Simulation summary

Task: estimate the PBEsol result for AgF5Mg2 (Cmcm, No. 63) (+1% biaxial strain in the (001) plane).
Answer: ΔE vs. the undeformed cell 0.998 meV/atom and average in-plane stress (tensile positive) 1.272 GPa

Task: estimate the SevenNet-0 (machine-learned potential) result for Ca2O5Sc2 (Pbam, No. 55) (at 6 GPa).
Answer: volume per atom 13 A^3/atom

Task: estimate the PET-OMat-S (machine-learned potential) result for CsRb2MnO4 (I-42m).
Answer: volume per atom 23 A^3/atom

Task: estimate the OFR2 result for Mg3TeSe2 (Immm) (+1% biaxial strain in the (010) plane).
Answer: volume per atom 22 A^3/atom